DFT results

Calculations on Ti3TlH3 (space group Pm-3n, cubic) with DFT (r2SCAN) yield an atomic volume of 11.3 Å^3/atom.
Calculations on RbFe2O4 (space group C2/m, monoclinic) with r2SCAN+U yield a density of 4.25 g/cm^3, a formation energy with respect to competing phases of 85 meV/atom and a density of states at the Fermi level of 0.37 per eV per atom.
With DFT (r2SCAN), we obtain for Sc3Mn2Co4Sb5 (space group P-4, tetragonal) a formation energy from the elements of -0.47 eV per atom.
Calculations on Ca2MgMoO6 (space group P21/c, monoclinic) with DD-r2SCANH with spin-orbit coupling yield a calculated bandgap of 4.78 eV.